Q: What does GGA-PBEsol give for ZrTiS4 (zirconium titanium sulfide) [I-4] (remark: without LO-TO splitting)?
A: The maximum zone-center phonon frequency (no LO-TO splitting) is 412 cm-1.

Q: What does PET-OMAD-S (machine-learned potential) give for intermetallic Ca4Pd2Au [R-3m] (remark: without LO-TO splitting)?
A: The maximum zone-center phonon frequency (no LO-TO splitting) is 214 cm-1.

Task: estimate the GGA-PBEsol result for MgHgSeTe [Pmm2] (at the lattice parameters of CdHgSeTe) (remark: without LO-TO splitting).
Answer: maximum zone-center phonon frequency (no LO-TO splitting) 256 cm-1

Q: What does HSE06+D3(BJ) give for C6H8N2O2 [P2_1/c] (under 6 GPa) (remark: without LO-TO splitting)?
A: The maximum zone-center phonon frequency (no LO-TO splitting) is 3252 cm-1.

Task: estimate the HISS result for AuAlSnSe4 [I-4] (remark: without LO-TO splitting).
Answer: maximum zone-center phonon frequency (no LO-TO splitting) 372 cm-1

Q: What does PET-OMat-S (machine-learned potential) give for Mn2V3Pt2Ni3 [P4/mmm] (remark: without LO-TO splitting)?
A: The maximum zone-center phonon frequency (no LO-TO splitting) is 274 cm-1.

Q: What does PET-MAD-S 1.6 (machine-learned potential) give for CaSiCl6 [R-3] (remark: without LO-TO splitting)?
A: The maximum zone-center phonon frequency (no LO-TO splitting) is 391 cm-1.

Task: estimate the GGA-PBEsol result for Y4SeS2 [R-3m] (remark: without LO-TO splitting).
Answer: maximum zone-center phonon frequency (no LO-TO splitting) 313 cm-1

Q: What does SevenNet-l3i5+D3(BJ) (machine-learned potential) give for C22H24S4 [P-1] (remark: without LO-TO splitting)?
A: The maximum zone-center phonon frequency (no LO-TO splitting) is 3160 cm-1.

Q: What does PET-OMat-S+D3(BJ) (machine-learned potential) give for Ag2HfSeO6 [Fm-3m] (remark: without LO-TO splitting)?
A: The maximum zone-center phonon frequency (no LO-TO splitting) is 833 cm-1.

Task: estimate the SevenNet-0 (machine-learned potential) result for intermetallic Mo3Co3Cu [R3m] (remark: without LO-TO splitting).
Answer: maximum zone-center phonon frequency (no LO-TO splitting) 257 cm-1

Q: What does GGA-PBEsol give for Cu2HgSiSSe3 [Cm] (remark: without LO-TO splitting)?
A: The maximum zone-center phonon frequency (no LO-TO splitting) is 456 cm-1.

Task: estimate the PET-OMAD-S (machine-learned potential) result for intermetallic LiNbIrAl [F-43m] (remark: without LO-TO splitting).
Answer: maximum zone-center phonon frequency (no LO-TO splitting) 434 cm-1

Task: estimate the SevenNet-0 (machine-learned potential) result for Hf2Zr3N5 (hafnium zirconium nitride) [I4/mmm] (remark: without LO-TO splitting).
Answer: maximum zone-center phonon frequency (no LO-TO splitting) 440 cm-1

Q: What does PET-OMat-S (machine-learned potential) give for Cd3Zn2Se2Te3 [Imm2] (remark: without LO-TO splitting)?
A: The maximum zone-center phonon frequency (no LO-TO splitting) is 189 cm-1.

Task: estimate the EAM (force field) result for intermetallic Co2Pt4AuPd [P4mm] (remark: without LO-TO splitting).
Answer: maximum zone-center phonon frequency (no LO-TO splitting) 240 cm-1

Task: estimate the PET-OMat-S+D3(BJ) (machine-learned potential) result for LiGaS2 (lithium gallium sulfide) [I-42d] (remark: without LO-TO splitting).
Answer: maximum zone-center phonon frequency (no LO-TO splitting) 406 cm-1

Task: estimate the PET-MAD-S 1.6 (machine-learned potential) result for NbRu4Ge3 (niobium ruthenium germanide) [Pmmm] (remark: without LO-TO splitting).
Answer: maximum zone-center phonon frequency (no LO-TO splitting) 237 cm-1

Q: What does vdW-DF-cx give for Na2PdCl6 (sodium palladium chloride) [R-3] (remark: without LO-TO splitting)?
A: The maximum zone-center phonon frequency (no LO-TO splitting) is 335 cm-1.

Q: What does SevenNet-l3i5 (machine-learned potential) give for Sn5S3SeTe [R3m] (remark: without LO-TO splitting)?
A: The maximum zone-center phonon frequency (no LO-TO splitting) is 224 cm-1.

Task: estimate the GGA-PBEsol result for ZrFeRhIn [F-43m] (remark: without LO-TO splitting).
Answer: maximum zone-center phonon frequency (no LO-TO splitting) 210 cm-1

Q: What does PET-OMat-S (machine-learned potential) give for Na3Ba3Sb2Bi [P-62m] (remark: without LO-TO splitting)?
A: The maximum zone-center phonon frequency (no LO-TO splitting) is 161 cm-1.

Task: estimate the BEEF-vdW result for KHCl2 [R-3m] (remark: without LO-TO splitting).
Answer: maximum zone-center phonon frequency (no LO-TO splitting) 768 cm-1

Q: What does BEEF-vdW give for Pb2OPo [P4/nmm] (remark: without LO-TO splitting)?
A: The maximum zone-center phonon frequency (no LO-TO splitting) is 345 cm-1.